{"compound": "C40 tantalum disilicide", "space_group": "P6_422", "system": "(11-20) plane strained biaxially by -0.75%", "method": "GGA-PBE", "N(E) within ~0.2 eV of E_F [states/eV per atom]": 0.323}